Simulation summary

## (110)-oriented In$_{4}$CuY$_{5}$ surface (space group P4/mmm), thickness t = 4.9 Å
r2SCAN results
theoretical band gap: 0.0 eV

## RaAgPoF (space group P4/nmm), (100) surface, 9.4 Å film
HSE06 results
theoretical band gap: 1.3 eV

## SrAuSn (space group P-6m2)
HSEsol+SOC results
theoretical band gap: 0.0 eV

## (110)-oriented AlCu$_{2}$Ta surface (space group P4mm), thickness t = 6.0 Å
HISS results
theoretical band gap: 0.0 eV

## (010)-oriented Al$_{4}$CoTi surface (space group Amm2), thickness t = 5.9 Å
PBEsol results
theoretical band gap: 0.0 eV

## (010)-oriented Sn$_{2}$SrSe$_{3}$ surface (space group Pmc2$_{1}$), thickness t = 11.0 Å
HSE06 results
theoretical band gap: 1.7 eV

## CaNi4Si6 (space group I-42m), (001) surface, 4.2 Å film
HSE06 results
theoretical band gap: 0.0 eV

## InAl$_{3}$Cu$_{2}$Au$_{2}$Te$_{8}$ (space group C2)
HSE06 results
theoretical band gap: 1.4 eV

## Fe2Si (space group P-62m), (10-10) surface, 11.1 Å film
PBEsol results
theoretical band gap: 0.0 eV

## TiRu6Al5 (space group Cmmm), (010) surface, 19.0 Å film
HISS results
theoretical band gap: 0.0 eV

## Sr2ScNbO6 (space group P21/c), (010) surface, 5.7 Å film
HSE06 results
theoretical band gap: 4.5 eV

## (110)-oriented AlAgO$_{2}$ surface (space group I$\bar{4}$2d), thickness t = 7.0 Å
HSE06 results
theoretical band gap: 2.8 eV
lab value: bulk AlAgO2 (β, cristobalite type): band gap = 2.95 eV

## FeMn$_{3}$Hf$_{2}$ (space group P6$_{3}$/mmc)
vdW-DF2 results
theoretical band gap: 0.0 eV

## Mo$_{2}$Zr$_{3}$HfGe$_{4}$ (space group Amm2)
v2-sregTM results
theoretical band gap: 0.0 eV

## Ga$_{2}$AlZr$_{6}$N$_{3}$ (space group C2/m)
WC results
theoretical band gap: 0.0 eV

## Rh$_{3}$Np (space group R$\bar{3}$m)
HSE06 results
theoretical band gap: 0.0 eV
lab value: Rh3Np (Pm-3m): band gap = 0 eV (a metal, no gap)

## (110)-oriented Sn$_{2}$BaTe$_{3}$ surface (space group Pmc2$_{1}$), thickness t = 4.1 Å
HSE06 results
theoretical band gap: 1.8 eV

## Sc3ZnN (space group R-3c)
WC results
theoretical band gap: 0.0 eV

## WMoBa$_{3}$O$_{9}$ (space group R3c)
r2SCAN results
theoretical band gap: 3.3 eV

## (110)-oriented WTa surface (space group Fd$\bar{3}$m), thickness t = 6.8 Å
HSE06 results
theoretical band gap: 0.0 eV

## AlInSb$_{2}$ (space group R3m)
PBEsol+D3 results
theoretical band gap: 0.3 eV

## LaTa2Ru3 (space group P4/mmm), (110) surface, 4.4 Å film
HSEsol+SOC results
theoretical band gap: 0.0 eV

## (110)-oriented CrRb$_{3}$H$_{6}$ surface (space group Fm$\bar{3}$m), thickness t = 12.3 Å
HISS results
theoretical band gap: 4.1 eV

## TiSe$_{3}$ (space group P2$_{1}$/m)
HSE06+D3(BJ) results
theoretical band gap: 0.5 eV